First-principles data

- reaction NbH3Cp2(g) + 4 SiH2Cl2(g) → NbSi2(s) + 2 SiCl2(g) + 5 C2H2(g) + 7/2 H2(g) + 4 HCl(g): ωB97M(2) with measured sublimation enthalpies and rev-vdW-DF2's formation energy of the solid (remark: the same calculation in ωB97M-V missed its lab check) enthalpy change of the reaction at 298 K 14.76 eV